Formula & System & Theory & Remark & Segregation energy relative to an interstitial site in bulk CoSi (negative = favourable) [eV] \\
\hline
interstitial F at the coincidence interface of B20 CoSi(001) with TiN(001) & most stable interstitial configuration, interfacial area of 0.77 nm² per solute, 4:9 surface-cell matching, rotated 0°, strains of -2.4% and -2.4% applied to TiN & DFT (r2SCAN) & not checked against measurements; an idealized interface, with no sites tried inside the TiN; r2SCAN probably overstates its magnetism; may not be fully relaxed; the host has moments that may be an artifact; the interface was relaxed in a higher electronic state & -4.61 \\